At the r²SCAN level, Ni4Cu3 (R-3m) (remark: the magnetic order is undecided) shows a largest atomic moment of 0.82 μB, a magnetisation of 0.00 T, a size of the spin polarisation at Fermi level of 0.00 % and a lead of parallel spins over the best other order of 0.0 meV per magnetic atom.
At the r²SCAN level, Sr7ScRh8Te8O48 (C2) (remark: the magnetic order is undecided) shows a largest atomic moment of 0.51 μB, a magnetisation of 0.08 T and a lead of parallel spins over the best other order of 1 meV per magnetic atom.
At the r²SCAN+rVV10 level, LuNbGe (P4/nmm) (remark: the magnetic order is undecided) shows a largest atomic moment of 0.18 μB, a magnetisation of 0.13 T, a size of the spin polarisation at Fermi level of 28 % and a lead of parallel spins over the best other order of 2 meV per magnetic atom.
According to r²SCAN, MnNi2 (Cmmm) (remark: the magnetic order is undecided) has a largest atomic moment of 3.55 μB, a magnetisation of 1.65 T, a size of the spin polarisation at Fermi level of 47 % and a lead of parallel spins over the best other order of 3 meV per magnetic atom.
At the r²SCAN+U level, Ca2MnTaO6 (P21/m) shows a largest atomic moment of 3.39 μB, a magnetisation of 0.00 T and a lead of parallel spins over the best other order of -3 meV per magnetic atom.
At the r²SCAN level, PuReB2 (Pnma) shows a largest atomic moment of 4.22 μB, a magnetisation of 0.00 T, a size of the spin polarisation at Fermi level of 0.00 % and a lead of parallel spins over the best other order of -27 meV per magnetic atom.
At the HSE06 level, SrLaMnNbO6 (Pc) shows a largest atomic moment of 4.22 μB, a magnetisation of 0.00 T and a lead of parallel spins over the best other order of -6 meV per magnetic atom.
At the r²SCAN level, gadolinium oxynitrate (GdO(NO3)) (Aem2) shows a largest atomic moment of 6.85 μB, a magnetisation of 0.00 T and a lead of parallel spins over the best other order of -4 meV per magnetic atom.
According to r²SCAN, Y2NpRu3 (P4/mmm) (remark: the magnetic order is undecided) has a largest atomic moment of 3.03 μB, a magnetisation of 0.00 T, a size of the spin polarisation at Fermi level of 0.00 % and a lead of parallel spins over the best other order of -1 meV per magnetic atom.
At the r²SCAN level, VBe8Sn3Si4P16 (I-4) (remark: the magnetic order is undecided) shows a largest atomic moment of 1.00 μB, a magnetisation of 0.02 T and a lead of parallel spins over the best other order of -9 meV per magnetic atom.
At the r²SCAN level, TiTa3 (Fm-3m) shows a largest atomic moment of 0.74 μB, a magnetisation of 0.19 T, a size of the spin polarisation at Fermi level of 3 % and a lead of parallel spins over the best other order of 30 meV per magnetic atom.
According to r²SCAN, monoclinic Fe4Al13 (remark: the magnetic order is undecided) has a largest atomic moment of 0.99 μB, a magnetisation of 0.00 T, a size of the spin polarisation at Fermi level of 0.00 % and a lead of parallel spins over the best other order of -2 meV per magnetic atom.
According to r²SCAN, HfTi2Al4 (I4/mmm) (remark: the magnetic order is undecided) has a largest atomic moment of 0.34 μB, a magnetisation of 0.00 T, a size of the spin polarisation at Fermi level of 0.00 % and a lead of parallel spins over the best other order of -1 meV per magnetic atom.
According to r²SCAN+rVV10, Ba3CaZn2 (P4mm) (remark: the magnetic order is undecided) has a largest atomic moment of 0.05 μB, a magnetisation of 0.01 T and a size of the spin polarisation at Fermi level of 10 %.
At the r²SCAN+rVV10 level, TiIn7Ga8Sb16 (I-42m) (remark: the magnetic order is undecided) shows a largest atomic moment of 0.89 μB, a magnetisation of 0.01 T and a lead of parallel spins over the best other order of 0.0 meV per magnetic atom.
At the r²SCAN level, Mn9Co8NiAl18 (C2/m) shows a largest atomic moment of 2.94 μB, a magnetisation of 0.59 T, a size of the spin polarisation at Fermi level of 12 % and a lead of parallel spins over the best other order of 44 meV per magnetic atom.
At the r²SCAN level, FeGa2Al6 (I4/mmm) shows a largest atomic moment of 1.38 μB, a magnetisation of 0.00 T, a size of the spin polarisation at Fermi level of 0.00 % and a lead of parallel spins over the best other order of -65 meV per magnetic atom.
At the HSE06 level, Li16MgFe8B7O32 (P1) (remark: the magnetic order is undecided) shows a largest atomic moment of 3.80 μB, a magnetisation of 0.17 T and a lead of parallel spins over the best other order of -44 meV per magnetic atom.
According to r²SCAN+U, Ca2CrO4 (Pnma) (remark: the magnetic order is undecided) has a largest atomic moment of 1.51 μB, a magnetisation of 0.23 T and a lead of parallel spins over the best other order of 0.0 meV per magnetic atom.
According to HSEsol, CrBe7Sn8Sb16 (I-4) has a largest atomic moment of 3.72 μB and a magnetisation of 0.05 T.
According to r²SCAN, 1T-Li2MnO2 has a largest atomic moment of 4.22 μB, a magnetisation of 0.00 T and a lead of parallel spins over the best other order of -32 meV per magnetic atom.
At the r²SCAN level, Li3MnCr2O6 (P-1) shows a largest atomic moment of 3.22 μB, a magnetisation of 0.00 T and a lead of parallel spins over the best other order of -65 meV per magnetic atom.
At the r²SCAN level, YbNi5 (P6/mmm) (remark: the magnetic order is undecided) shows a largest atomic moment of 0.58 μB, a magnetisation of 0.41 T, a size of the spin polarisation at Fermi level of 79 % and a lead of parallel spins over the best other order of 2 meV per magnetic atom. Measurements on YbNi5 (P6/mmm) find a saturation moment per atom of 0.6 μB (CaCu5 type, along c, saturation moment per rare earth ion, Ni non-magnetic).
According to r²SCAN, CeAsO (I4/mmm) (remark: the magnetic order is undecided) has a largest atomic moment of 0.69 μB, a magnetisation of 0.14 T, a size of the spin polarisation at Fermi level of 88 % and a lead of parallel spins over the best other order of 4 meV per magnetic atom.